Computed values

LaLuO₃ with the perovskite structure, orthorhombic Pnma film, (110) epitaxy, isotropic in-plane strain +2%, pseudocubic axes b ≥ a; PBEsol on r2SCAN+rVV10 geometries (remark: not checked against measurements); average oxygen Born charge along a -2.71 e; mean oxygen dynamical effective charge along the b axis -2.71 e; average Born effective charge of O along the c axis -2.52 e